Crystal & Space group & Functional & Result \\
\hline
YNiO3 & Pnma & r2SCAN & density 6.18 g/cm³; energy above competing phases -52 meV/atom; cohesive energy 5.98 eV/atom \\
tetragonal Zn$_6$Pd$_2$Rh$_4$Sr$_3$ & I4/mmm, no. 139 & r2SCAN+rVV10 & density 7.50 g/cm³; cohesive energy 3.62 eV/atom; states at Fermi level 0.336 per eV per atom \\
tetragonal FeNa$_4$O$_5$ & P4/n, no. 85 & r2SCAN+U & density 3.14 g/cm³ \\
rhombohedral Tc$_3$Cr$_2$Mg$_3$O$_{12}$ & R3, no. 146 & r2SCAN+U & density 5.30 g/cm³; energy above competing phases 38 meV/atom \\